monoclinic GeSi3 in No. 8, neutral silicon vacancy (V_Si) (site 1 of 9), 36-atom cell by r2SCAN (remark: doubtful: the moment doesn't fit the electron count, so bands are partly filled on this k-mesh) => net spin moment of the cell 0.825 μB, largest spin moment on one atom 0.177 μB
matlockite-type SrFCl in No. 129, potassium at the strontium position (K_Sr), 1 in 8 by PBE => net spin moment of the cell 1 μB, largest spin moment on one atom 0.125 μB
trigonal Ga8Se5S3 in No. 156, silicon at the gallium position (Si_Ga) (site 5 of 8), 12.5% Si by r²SCAN+D3(BJ) (remark: doubtful) => net spin moment of the cell 0.457 μB, largest spin moment on one atom 0.075 μB
tetragonal CoGa2O4 in No. 141, aluminum at the cobalt position (Al_Co), 1 in 4 by PBE (remark: doubtful: the moment doesn't fit the electron count, so bands are partly filled on this k-mesh) => net spin moment of the cell 2.902 μB, largest spin moment on one atom 2.411 μB
6H-CdI2 in No. 156, selenium at the iodine position (Se_I) (site 3 of 6), 4.17% Se by PBE+D3(BJ) => net spin moment of the cell 1 μB, largest spin moment on one atom 0.280 μB
hexagonal GaS, mercury at the gallium position (Hg_Ga), 25% Hg by MS2 (remark: doubtful) => net spin moment of the cell 0.181 μB, largest spin moment on one atom 0.110 μB
monoclinic BiSb3Se3Te3 in No. 8, arsenic at the selenium position (As_Se) (site 2 of 3), 1 in 9 by r²SCAN+D3(BJ) (remark: doubtful: the moment doesn't fit the electron count, so bands are partly filled on this k-mesh) => net spin moment of the cell 0.555 μB, largest spin moment on one atom 0.058 μB
InGa2AlAs4 in R3m, Ru substituting for Ga (site 1 of 4), 1 in 12 by PBEsol (remark: doubtful: it relaxed to a cell whose proportions differ from the given one's by over 8%) => net spin moment of the cell 0.877 μB, largest spin moment on one atom 0.348 μB
tetragonal Be3ZnO4 in No. 121, neutral zinc vacancy (V_Zn), under +0.5% of biaxial strain in the (001) plane, 40-atom cell by r2SCAN => net spin moment of the cell 2 μB, largest spin moment on one atom 0.326 μB
rhombohedral In3GaSe2S2 in No. 160, neutral indium vacancy (V_In) (next to 1 Ga and 3 S), 32-atom cell by LDA (remark: doubtful) => net spin moment of the cell 0.300 μB, largest spin moment on one atom 0.045 μB
BaScO2I in C2/c, Te substituting for I, 1 in 6 by PBE => net spin moment of the cell 1 μB, largest spin moment on one atom 0.732 μB
orthorhombic PbAl2S4 in No. 66, neutral interstitial hydrogen atom (H_i), 28-atom cell by r2SCAN => net spin moment of the cell 1 μB, largest spin moment on one atom 0.163 μB
monoclinic Zn3S2Se in No. 8, neutral zinc vacancy (V_Zn) (site 1 of 6), 36-atom cell by r2SCAN (remark: doubtful: the moment doesn't fit the electron count, so bands are partly filled on this k-mesh) => net spin moment of the cell 0.500 μB, largest spin moment on one atom 0.054 μB
spinel MnCr2S4, neutral manganese vacancy (V_Mn), 28-atom cell by PBE (remark: not the ground state) => net spin moment of the cell 37 μB, largest spin moment on one atom 3.986 μB
ScAlO3 perovskite in No. 62, arsenic at the oxygen position (As_O) (site 1 of 2), 8.33% As by PBE (remark: doubtful) => net spin moment of the cell 0.499 μB, largest spin moment on one atom 0.153 μB
trigonal InGaSe2 in No. 164, iron at the gallium position (Fe_Ga), under -1.2% of biaxial strain in the (0001) plane, 12.5% Fe by LDA (remark: doubtful) => net spin moment of the cell 3.075 μB, largest spin moment on one atom 3.030 μB
CdHg2S3 in P3m1, Li substituting for Cd, 1 in 4 by PBEsol (remark: doubtful) => net spin moment of the cell 0.101 μB, largest spin moment on one atom 0.009 μB
γ-Ge3N4 in Fd-3m, In substituting for Ge (4-fold site), 16.7% In by PBE+D3(BJ) => net spin moment of the cell 1 μB, largest spin moment on one atom 0.076 μB
trigonal ZnMnS2 in No. 156, copper at the manganese position (Cu_Mn) (site 2 of 2), 12.5% Cu by PBE => net spin moment of the cell 34 μB, largest spin moment on one atom 4.088 μB
layered perovskite Sr2TiO4, scandium at the titanium position (Sc_Ti), 1 in 5 by PBEsol (remark: doubtful: the moment doesn't fit the electron count, so bands are partly filled on this k-mesh) => net spin moment of the cell 0.702 μB, largest spin moment on one atom 0.091 μB
tetragonal GeSiO4 in No. 113, neutral silicon vacancy (V_Si), 24-atom cell by RPBE (remark: doubtful: the moment doesn't fit the electron count, so bands are partly filled on this k-mesh) => net spin moment of the cell 3.656 μB, largest spin moment on one atom 0.362 μB
monoclinic MgV2O6 in No. 12, neutral interstitial hydrogen atom (H_i), 27-atom cell by LDA => net spin moment of the cell 1 μB, largest spin moment on one atom 0.903 μB
trigonal CdZnO2 in No. 156, neutral cadmium vacancy (V_Cd), 36-atom cell by r2SCAN => net spin moment of the cell 2 μB, largest spin moment on one atom 0.328 μB
Ga6TeSe5, neutral gallium vacancy (V_Ga) (next to 1 Ga, 2 Se and 1 Te) in a sheet, 36-atom cell by PBEsol => net spin moment of the cell 1 μB, largest spin moment on one atom 0.126 μB
tetragonal SrHfO3, bismuth at the strontium position (Bi_Sr), 1 in 8 by PBE => net spin moment of the cell 1 μB, largest spin moment on one atom 0.223 μB
rhombohedral MgZnGe2O6 in No. 146, silver at the zinc position (Ag_Zn), 1 in 4 by PBEsol => net spin moment of the cell 1 μB, largest spin moment on one atom 0.407 μB
monoclinic Li6GeMoO8 in No. 3, fluorine at the oxygen position (F_O) (next to 5 Li and 1 Mo), 12.5% F by LAK => net spin moment of the cell 1 μB, largest spin moment on one atom 0.843 μB
hexagonal La3AgSiS7 in No. 173, phosphorus at the sulfur position (P_S) (site 1 of 3), 3.57% P by PBEsol => net spin moment of the cell 1 μB, largest spin moment on one atom 0.469 μB
InAlAs2 in P1, Ti substituting for In (site 2 of 3), 1 in 6 by PBEsol => net spin moment of the cell 0.999 μB, largest spin moment on one atom 0.717 μB
trigonal WMo3S7Se in No. 156, rhenium at the molybdenum position (Re_Mo) (site 3 of 3), 11.1% Re by PBE (remark: doubtful) => net spin moment of the cell 0.120 μB, largest spin moment on one atom 0.074 μB
tetragonal Mg4SiGe in No. 123, neutral germanium vacancy (V_Ge), 24-atom cell by LDA (remark: doubtful) => net spin moment of the cell 0.000 μB
galena (PbS) in No. 225, neutral antisite lead on the sulfur sublattice (Pb_S), 54-atom cell by PBE (remark: doubtful: the moment doesn't fit the electron count, so bands are partly filled on this k-mesh) => net spin moment of the cell 0.999 μB, largest spin moment on one atom 0.325 μB